| formula | case | theory | remark | result |
|---|---|---|---|---|
| CH2 adsorbed on Rh(111) precovered with 2.5 Me-amd per nm² | 1.57 nm² cell, Me-amd: N,N'-dimethylacetamidinate | r2SCAN+rVV10//rev-vdW-DF2 | the same calculation in rev-vdW-DF2 missed its lab check on clean surfaces; the slab's lower magnetic state isn't used | energy of formation from CH₄(g) and H₂(g) 0.70 eV |
| carbon adatom on the (100) surface of iridium | - | r2SCAN+rVV10//rev-vdW-DF2 | the same calculation in rev-vdW-DF2 missed its lab check | energy of formation from CH₄(g) and H₂(g) 0.93 eV |
| CH₃O adsorbed on the (0001) surface of ruthenium precovered with 2.9 tmm per nm² | 1.02 nm² cell, tmm: trimethylenemethane | rev-vdW-DF2 | this method missed its lab check on clean surfaces | ΔE_f (vs. CH₄(g), H₂O(g), H₂(g)) 0.83 eV; ΔE_ads relative to the clean surface (positive = weaker adsorption) 0.49 eV |
| CH2 adsorbed on Mo(110) precovered with 2.7 CH2CHCH2 per nm² | 1.12 nm² cell | r2SCAN+rVV10//rev-vdW-DF2 | the same calculation in rev-vdW-DF2 missed its lab check on clean surfaces | energy of formation from CH₄(g) and H₂(g) 0.15 eV; ΔE_ads relative to the clean surface (positive = weaker adsorption) -0.05 eV |